Computed values

Crystal	Space group	System	Functional	Remark	Result
Ge2 O8 Si1 Zr1	Cmmm, no. 65	+1.6% isotropic strain within the (001) plane	GGA-PBEsol	-	total energy per atom referenced to zero strain 5.119 meV per atom; average in-plane stress (tensile positive) 5.446 GPa
ordered In0.5Al0.5Sb	P-4m2, no. 115	uniaxial [001] strain of +0.8%	GGA-PBE	-	total energy per atom referenced to zero strain 0.326 meV per atom; uniaxial stress (tension positive) 0.370 GPa
willemite-II silicon nitride	-	uniaxial [111] strain of -1.5%	PET-OMat-S+D3(BJ) (machine-learned potential)	-	total energy per atom referenced to zero strain 3.498 meV per atom; uniaxial stress (tension positive) -7.770 GPa
Nb1 S4 V1	-	2D form, +2% uniaxial strain along the shortest lattice vector	DFT-LDA	doubtful	total energy per atom referenced to zero strain 3.664 meV per atom; uniaxial stress as force per unit width (positive for tension) 1.857 N/m